{"formula": "Mg2TeSe", "sg": "No. 129", "case": "periodic 4/4 multilayer", "xc": "SOGGA11-X", "calculated band gap [eV]": 2.90}
{"formula": "niobium monoselenide (NbSe)", "sg": "No. 194", "xc": "r2SCAN", "formation energy [eV/atom]": -0.67}
{"formula": "Al2NP", "sg": "Pmc21", "xc": "LDA", "calculated smallest direct gap [eV]": 0.663}
{"formula": "SrAl2H2", "sg": "No. 164", "xc": "PET-OMAD-S (machine-learned potential)", "remark": "without LO-TO splitting", "highest zone-center phonon frequency [cm-1]": 1278}
{"formula": "ZrTaTi2", "sg": "Fm-3m", "xc": "r2SCAN", "density of states within about 0.2 eV of the Fermi level [states/eV per atom]": 1.992, "mean Fermi velocity [10⁵ m/s]": 2.868, "Drude plasma energy (mean over directions) [eV]": 5.998, "resistivity times mean free path, ρλ (mean over directions) [10⁻¹⁶ Ω m²]": 5.293}
{"formula": "HfTa2W3C6", "sg": "No. 123", "xc": "r2SCAN", "formation energy [eV/atom]": -0.32}
{"formula": "Cs2Ag2Cd2Te3Se", "sg": "No. 5", "xc": "HSE06", "calculated band gap [eV]": 1.70}
{"formula": "VPdSi2", "sg": "P4/mmm", "xc": "HSEsol", "calculated band gap [eV]": 0.00}
{"formula": "YScIn2N4", "sg": "No. 123", "xc": "PBEsol", "shear modulus (Hill average) [GPa]": 113.5, "Young's modulus (Hill average) [GPa]": 280.9, "elastic constant C11 [GPa]": 319.6, "elastic constant C12 [GPa]": 108.6, "elastic constant C13 [GPa]": 111.8, "elastic constant C33 [GPa]": 300.6}
{"formula": "gallium niobate (GaNbO4)", "sg": "No. 12", "case": "under biaxial strain of +1.5% in the (001) plane", "xc": "DD-PBE0", "calculated smallest direct gap [eV]": 5.939}
{"formula": "Na3Ag2AuF6", "sg": "No. 12", "case": "under biaxial strain of -1.6% in the (001) plane", "xc": "r2SCAN", "calculated band gap [eV]": 2.32}
{"formula": "Sb4Te4SeS", "sg": "No. 10", "xc": "MACE-MPA-0+D3(BJ) (machine-learned potential)", "formation energy [eV/atom]": -0.21}
{"formula": "MgCu2GeTe4", "sg": "No. 121", "xc": "PBEsol", "bulk modulus [GPa]": 52}
{"formula": "MgTlO6I", "sg": "No. 149", "case": "at 12 GPa", "xc": "HSE06", "volume [Å³/atom]": 11.2}
{"formula": "Na3HF2", "sg": "No. 71", "case": "-1.6% [001] uniaxial strain", "xc": "evGW0@r2SCAN", "calculated band gap [eV]": 8.88}
{"formula": "CaBi2", "sg": "No. 63", "xc": "PBEsol", "density of states within about 0.2 eV of the Fermi level [states/eV per atom]": 0.375}
{"formula": "nickel stannate (NiSnO3)", "sg": "No. 148", "xc": "vdW-DF2", "largest spin moment on one atom [μB]": 1.588}
{"formula": "LaCuAl5", "sg": "No. 123", "xc": "r2SCAN", "density [g/cm³]": 4.180, "mean distance to the nearest neighbour [Å]": 2.711, "lattice constant a [Å]": 4.369, "lattice constant c [Å]": 7.021, "mean distance from the Cu site to its 8 nearest neighbours [Å]": 2.565}
{"formula": "Sr2YAgS4", "sg": "P2/m", "xc": "SevenNet-l3i5 (machine-learned potential)", "bulk modulus [GPa]": 58}
{"formula": "Sc2N", "sg": "No. 186", "case": "under biaxial strain of +3.6% in the (11-20) plane", "xc": "HSE06", "calculated band gap [eV]": 0.00}
{"formula": "Sc2O", "sg": "No. 186", "xc": "r2SCAN+D3(BJ)-ATM", "density of states within about 0.2 eV of the Fermi level [states/eV per atom]": 0.875}
{"formula": "BiCuSeO", "sg": "No. 129", "measured": "thermal conductivity 1.02 W/(m K) (undoped, literature value), thermal conductivity 0.52 W/(m K) (298 K, lattice part, undoped)", "xc": "PBEsol", "lowest optical phonon at the zone centre (negative if imaginary) [cm⁻¹]": 52.83, "mean lattice thermal conductivity at 300 K [W/(m K)]": 1.853, "lattice thermal conductivity across the c axis at 300 K [W/(m K)]": 2.284, "lattice thermal conductivity along the c axis at 300 K [W/(m K)]": 0.990, "mean lattice thermal conductivity at 300 K with a single isotope of each element [W/(m K)]": 1.855}
{"formula": "Ta2Cr3Mn", "sg": "R-3m", "case": "on the lattice of Ta2V3Mn", "xc": "HSE06", "density of states within about 0.2 eV of the Fermi level [states/eV per atom]": 0.918}
{"formula": "MgScPt", "sg": "Cmcm", "case": "-1.5% biaxial strain in the (001) plane", "xc": "rev-vdW-DF2", "density of states within about 0.2 eV of the Fermi level [states/eV per atom]": 0.620, "energy relative to the unstrained cell [meV/atom]": 4.700, "mean in-plane stress, positive in tension [GPa]": -2.659}
{"formula": "Pd2AgZn", "sg": "No. 225", "case": "at 16 GPa", "xc": "optB88-vdW", "density of states within about 0.2 eV of the Fermi level [states/eV per atom]": 0.182, "mean Fermi velocity [10⁵ m/s]": 9.674}
{"formula": "Ba2ZnSn", "sg": "No. 225", "xc": "r2SCAN", "lowest optical phonon at the zone centre (negative if imaginary) [cm⁻¹]": 55.61}
{"formula": "Sc4CS3", "sg": "No. 65", "xc": "r2SCAN", "electron-phonon coupling constant λ": 0.299, "electrons' mean free path at 300 K [nm]": 7.867}
{"formula": "Sc2Al2GeO8", "sg": "No. 12", "xc": "LDA", "remark": "doubtful: it includes the strain energy of another functional's geometry", "formation energy [eV/atom]": -3.22}
{"formula": "WPtHg", "sg": "P4/nmm", "xc": "MACE-MPA-0 (machine-learned potential)", "remark": "without LO-TO splitting", "highest zone-center phonon frequency [cm-1]": 170}
{"formula": "ScZrRuPt", "sg": "F-43m", "case": "+2% biaxial strain in the (001) plane, other dimensions held", "xc": "MS2", "density of states within about 0.2 eV of the Fermi level [states/eV per atom]": 0.726, "mean Fermi velocity [10⁵ m/s]": 4.310, "energy relative to the unstrained cell [meV/atom]": 13.56, "mean in-plane stress, positive in tension [GPa]": 6.293}
{"formula": "In3AlTe6", "sg": "No. 146", "xc": "PBEsol", "volume [Å³/atom]": 30.5}
{"formula": "In2NiCu", "sg": "No. 123", "case": "constrained to the Mg2NiCu lattice", "xc": "r2SCAN", "phonon-limited resistivity at 300 K [μΩ cm]": 5.9}